DFT results

crystal & symmetry & theory & remark & enthalpy of mixing ΔH_mix from the C2/c end members CdSiGeO5 and ZnSiGeO5 [meV atom⁻¹] \\
\hline
ZnCdSi2Ge2O10 & C2, no. 5 & AM05+U & doubtful: it includes the strain energy of another functional's geometry & 33.47 \\